According to r2SCAN ΔSCF on r2SCAN+rVV10 geometries, a Si atom (bonded to H and 3 Cl, and to Ta of the surface) of intact adsorbed SiHCl3 on clean, distorted cubic TaN(100) surface (adsorbed at a surface density of 0.65 × 10¹⁴ per cm²) (remark: not checked against measurements; the thin slab distorts; the surface is metastable, as it has a lower form; partly dissociated, with a bond stretched by over 18%; the slab is probably too thin, so it may be 0.4 eV off; at best metastable, as a reacted form is lower) has a Si 2p3/2 CLS after adding the surface's pre-adsorption work function (ref. Si bonded to H and 3 Cl in SiHCl$_3$ gas) of -5.00 eV, an initial-state part of the Si 2p3/2 shift (relative to Si bonded to H and 3 Cl in gaseous SiHCl3, after adding the adsorbate-free surface's work function) of -1.76 eV and a final-state (screening) part of the Si 2p3/2 shift (relative to Si bonded to H and 3 Cl in gaseous SiHCl3, after adding the adsorbate-free surface's work function) of -3.24 eV.